Calculated properties

With RPBE ΔSCF on r²SCAN+rVV10 geometries, we obtain for a surface Mo atom (bonded to 2 O and 10 Mo, and to O of the adsorbate; 1.1 Å below the adsorbate-free surface's top heavy atom) beside intact adsorbed tricarbonyl(2,3-dimethylbutadiene)ruthenium on p(2×1)-O/Mo(110) (0.5 ML, threefold hollow) (surface coverage 0.89 nm⁻²) (remark: its lab check passed, but had no case like this; at best metastable, as a reacted form is lower) a Mo 3d5/2 binding energy (referenced to the Fermi level, calibrated to one measured line) of 228.29 eV and a binding energy offset of the molybdenum 3d5/2 photoemission peak from the substrate's own peak of 0.39 eV.